Computed values

## MgGaBi in F-43m
r2SCAN meta-GGA results
m<sub>e</sub>*: 0.13 mₑ

## CdYAsSe in R3m
PET-OMat-S (machine-learned potential) results
formation energy per atom: -0.83 eV per atom

## Al4PAs2Sb in Pmm2
PET-MAD-S 1.6 (machine-learned potential) results
remark: without LO-TO splitting
highest optical phonon frequency at Γ: 408 cm^-1

## BaHBrCl in Pm
DFT (PBEsol) results
mean atomic volume: 25.8 Å^3/atom

## ordered Cd<sub>0.75</sub>Hg<sub>0.25</sub>Te in Pmm2
r2SCAN meta-GGA results
formation energy per atom: -0.47 eV per atom

## ZrGaAl<sub>2</sub> in I4/mmm
r2SCAN meta-GGA results
phonon-limited in-plane resistivity ρ<sub>ab</sub> at 300 K: 11.26 μΩ cm
phonon contribution to the c-axis resistivity at 300 K: 12.93 μΩ cm
electron-phonon coupling parameter: 0.252
300 K electron mean free path: 13.96 nm

## CaBeF<sub>4</sub> (calcium tetrafluoroberyllate) in I4<sub>1</sub>/a
HSE06 hybrid DFT results
theoretical direct band gap: 10.37 eV

## ordered Sc<sub>0.6</sub>Al<sub>0.4</sub>N in R-3m, +2% biaxial strain in the (0001) plane
HSE06 hybrid DFT results
theoretical bandgap: 1.56 eV

## Ba<sub>3</sub>MoO<sub>6</sub> in C2/m
AM05 results
mean atomic volume: 16.8 Å^3/atom

## ScSbO<sub>4</sub> in P2<sub>1</sub>/c
r²SCAN+rVV10 results
remark: doubtful: it includes the strain energy of another functional's geometry
formation energy per atom: -2.68 eV per atom

## CsKPdH<sub>2</sub> in I4mm
PET-OMAD-S (machine-learned potential) results
minimum optical phonon frequency ω<sub>min</sub> at the Γ point (imaginary modes negative): 26.72 cm^-1

## CaTe2 in I4/mcm
r2SCAN meta-GGA results
remark: without LO-TO splitting
highest optical phonon frequency at Γ: 183 cm^-1